compound  space group  system  theory  lattice parameter a [Å]  lattice parameter c [Å]  ρ [g/cm^3]  average nearest-neighbor distance ⟨d_NN⟩ [Å]  shortest Na–neighbor distance in the first coordination shell [Å]  longest Na–neighbour distance in the first coordination sphere [Å]
rhombohedral ordered NaCl0.8Br0.2  R-3m  (0001) plane strained biaxially by -2.4%  DFT-PBEsol  3.906  50.05  2.536  2.795  2.784  2.892